r²SCAN predicts that Ga vacancy near the pseudomorphic Al0.25Ga0.75N/GaN(0001) interface (4.2 Å into the GaN from interface 2, the N face, (000-1), of GaN against Al0.25Ga0.75N, at a site bonded to 4 N, Fermi level at the VBM of GaN, against α-Ga) (remark: one site in one model; the defect moves or rebonds away from this site; includes a wider rearrangement of the stack; not checked against measurements) has an E_f (q = +3) of 7.10 eV.
HSE06 predicts that missing oxygen atom in amorphous In-Ge oxide with an In-to-Ge atomic ratio of 5:1 (site-averaged, Fermi level at the conduction band minimum (n-type limit), ½O2 reference) (remark: a learned potential made the glass; not checked against measurements; some of its traps are shallow in r2SCAN, and may ionise in a larger cell; at some sites another trap is over 1 eV lower) has an E_f (q = 0) of 3.04 eV.
HSE06 gives interstitial H near the interface of orthorhombic Hf0.5Zr0.5O2(100) on amorphous Al2O3 (1.4 Å into the amorphous Al2O3 from interface 1, bonded to 1 O at charge +1, bonded to 1 Hf + 1 Zr at charge -1, Fermi level at the VBM of orthorhombic Hf0.5Zr0.5O2, against H2 molecules) (remark: one site in one model; the H stays a proton, with its electrons on the stack's own atoms; not checked against measurements) an E_f (q = 0) of 1.52 eV.
RPBE//rev-vdW-DF2 predicts that SiH3SiHSiH3 adsorbed on the mixed nickel/silicon-terminated (111) face of NiSi already covered with 6.9 chlorine atoms per square nanometer (slab cell with a surface area of 1.16 nm²) (remark: the same calculation in rev-vdW-DF2 missed its lab check on clean surfaces) has a formation energy ΔEf with respect to gaseous SiH4 and H2 of 1.14 eV and a change in adsorption energy relative to the clean surface (positive = weaker binding) of 1.45 eV.
r²SCAN+rVV10//rev-vdW-DF2 gives Cu(cod) adsorbed on Al/Cu-terminated η2-CuAl(001) (axes b < c < a) (cod: 1,5-cyclooctadiene) (remark: the same calculation in rev-vdW-DF2 missed its lab check) a formation energy w.r.t. Cu(s) + CH4(g) + H2(g) of 8.08 eV.
HISS predicts that an As-vacancy defect near the interface of pseudomorphically strained In0.5Ga0.5As on InP(001) (9.6 Å into the In0.5Ga0.5As from interface 2, at a site bonded to 2 Ga + 2 In, Fermi level at the VBM of In0.5Ga0.5As, against grey As) (remark: one site in one model; not converged with the cell's size; not checked against measurements) has an E_f (q = -1) of 4.28 eV.
r²SCAN gives interstitial H near the interface of SiO2 on the polar faces of Al0.25Ga0.75N (2.6 Å into the Al0.25Ga0.75N from interface 2, the N face, (000-1), of Al0.25Ga0.75N against SiO2, bonded to 1 N at charge +1, bonded to 3 Al at charge -1, Fermi level at the VBM of Al0.25Ga0.75N, against H2 molecules) (remark: one site in one model; not checked against measurements) an E_f (q = +1) of -1.04 eV.
r²SCAN+rVV10//rev-vdW-DF2 gives CH2CHCH2 adsorbed on Si-terminated IrSi(011) (axes b < a < c) precovered with 15.3 Si per nm² (1.57 nm² cell) (remark: the same calculation in rev-vdW-DF2 missed its lab check on clean surfaces; the surface itself rearranges; an adsorbed state may be short-lived; the layer is metastable) a formation energy ΔEf with respect to gaseous CH4 and H2 of 1.94 eV and a change in adsorption energy relative to the clean surface (positive = weaker binding) of 0.03 eV.
optB88-vdW//rev-vdW-DF2 predicts that SiHI2 adsorbed on Si-terminated C54-TiSi2(111) precovered with 8.8 Si per nm² (1.36 nm² cell) (remark: the same calculation in rev-vdW-DF2 missed its lab check on clean surfaces) has an E_form (ref. HI(g), SiH4(g), H2(g)) of -2.40 eV and a change in adsorption energy relative to the clean surface (positive = weaker binding) of 0.09 eV.
HSE06 gives H interstitial in amorphous In-Hf-Zn-O (In:Hf:Zn = 3:1:2) (mean over 3 sites with 1 In + 1 Zn around the site, Fermi level at the conduction band minimum, against ½H2) (remark: a learned potential made the glass; not checked against measurements) a defect formation energy ΔEf(q = -1) with q = -1 limited to hydride geometries of 0.60 eV.
HISS predicts that O interstitial near SiO2 on polar-face 4H-SiC (4.6 Å into the 4H-SiC from interface 1, the Si face, (0001), of 4H-SiC against SiO2, bonded to 1 C + 1 Si at charge 0, bonded to 3 Si at charge -2, Fermi level at the VBM of 4H-SiC, against O2 molecules) (remark: one site in one model; not checked against measurements) has an E_f (q = 0) of 0.30 eV and an E_f (q = -2) of 6.94 eV.
rev-vdW-DF2 gives SiH3SiH2 adsorbed on Si-terminated CoSi2(111) precovered with 2.7 (Cp) per nm² (1.49 nm² cell) (remark: this method missed its lab check on clean surfaces; the layer rearranges into a higher form than its reference, and a lower one may exist; the search may have missed a lower arrangement of the layer) a formation energy ΔEf with respect to gaseous SiH4 and H2 of -0.46 eV.